Computed values

Task: estimate the MACE-MPA-0 (machine-learned potential) result for MgSn2Sb2 (Cmc2_1, No. 36) (remark: without LO-TO splitting).
Answer: maximum zone-center phonon frequency (no LO-TO splitting) 181 cm-1

Q: What does DFT (r2SCAN) give for Mg2CdZnO4 (P-4m2) (-0.5% uniaxial strain along [001])?
A: The lattice parameter along the a axis is 3.314 Å, the c is 9.325 Å, the D_calc is 4.708 g/cm^3, the average distance from each atom to its closest neighbor is 2.001 Å, the minimum first-shell coordination distance d_min of O is 1.973 Å and the maximum distance from O to its first-shell neighbors is 2.187 Å.

Q: What does hybrid DFT (HSE06) give for FrScO2 (I-42d, No. 122)?
A: The calculated VBM–CBM gap is 4.6 eV.

Q: What does DFT (PBEsol) give for InNbCu4 (F-43m, No. 216)?
A: The c44 is 64.41 GPa, the maximum site-projected spin moment is 1.012 Bohr magnetons, the Poisson's ratio (Voigt–Reuss–Hill average) is 0.360, the polycrystalline longitudinal elastic wave velocity v_l is 4.870 km/s, the transverse sound velocity v_t of the polycrystalline aggregate is 2.280 km/s and the Debye characteristic temperature from elastic data is 318.6 K.

Task: estimate the hybrid DFT (HSE06) result for HfCu2 (P6/mmm, No. 191) (+2.25% biaxial strain in the (0001) plane) (remark: without LO-TO splitting).
Answer: maximum zone-center phonon frequency (no LO-TO splitting) 202 cm-1

Q: What does DFT (r2SCAN) give for ScIn2AlO6 (C2/m, No. 12)?
A: The orientationally averaged effective hole mass (harmonic average) is 1.391 m₀.

Q: What does rSCAN give for BeAg2GeS4 (I-4, No. 82) (remark: doubtful: it includes the strain energy of another functional's geometry)?
A: The ΔH_f is -0.5 eV per atom.

Q: What does DFT (LDA) give for InAl2P2Bi (I-4m2, No. 119)?
A: The average volume per atom is 25 Å3/atom.